{"compound": "gallium nitride", "system": "Mg_Ga–Be_Ga pair, q = -1, S = 1/2, approximately C1 symmetry", "method": "PBEsol on HSE06 geometries", "total spin population on the Be atoms [electrons]": 0.00, "total spin population on the Ga atoms [electrons]": 0.01, "total spin population on the Mg atoms [electrons]": 0.02, "total spin population on the N atoms [electrons]": 0.97}